Computed values

ScNaSSe in R3m, No. 160 by r2SCANh → calculated band-gap energy 2.6 eV
Tl2HgSiSe4 in I-42m, No. 121 by TPSS → calculated band-gap energy 1.0 eV